Calculations on B2 AlRu (-1.5% (110) biaxial strain) with DFT (LDA) yield a lowest optical phonon at the zone centre (negative if imaginary) of 320.6 cm⁻¹.
With r2SCAN+D3(BJ)-ATM, we obtain for K2TiRuF6 (potassium titanium ruthenium fluoride) (Fm-3m, No. 225) (remark: doubtful) a formation energy of -2.62 eV/atom.
Calculations on Al2AsGa2P3 (P3m1, No. 156) (lattice parameters set to Ga2Al2P3Sb values) with DFT (PBEsol) yield a calculated smallest direct gap of 0.896 eV.
Calculations on MgCdAs4 (F222) with DFT (r2SCAN) yield a calculated band gap of 1.22 eV.
Calculations on CsK3H4 (cesium potassium hydride) (I4/mmm, No. 139) with PET-OMat-S+D3(BJ) (machine-learned potential) yield a lowest optical phonon at the zone centre (negative if imaginary) of 55.18 cm⁻¹.
Calculations on Ge3Si3Sn2 (R3m, No. 160) with DFT (r2SCAN) yield a density of states within about 0.2 eV of the Fermi level of 0.017 states/eV per atom.
Calculations on intermetallic Zr2CoNi (P21/m, No. 11) (+1% (001) biaxial strain) with MACE-MPA-0 (machine-learned potential) yield a lowest optical phonon at the zone centre (negative if imaginary) of 71.49 cm⁻¹.
Calculations on InGa3Te3S (P3m1) (at 1.5 GPa) with r2SCAN+D3(BJ) (remark: without LO-TO splitting) yield a highest zone-center phonon frequency of 299 cm-1.
Calculations on full-Heusler AlFe2Ta with hybrid DFT (HSE06) yield a calculated band gap of 1.81 eV.
With DFT (r2SCAN), we obtain for AlCd4InSi2Sr2 (C2, No. 5) (1 GPa) a longest distance from In to its first shell of neighbours of 3.158 Å and a change in volume of -1.808 %.
Calculations on GeO4Ti (I-4m2, No. 119) (-3.6% (110) biaxial strain) with SG4 (remark: without LO-TO splitting) yield a highest zone-center phonon frequency of 765 cm-1.
With optPBE-vdW, we obtain for InGaZnO4 (indium gallium zinc oxide) (R3m, No. 160) a volume of 12.2 Å³/atom.